DFT results

r2SCAN run on Hf4AuGaN2 (space group P-6m2) finished: lattice constant a = 3.232 Å, lattice constant c = 13.82 Å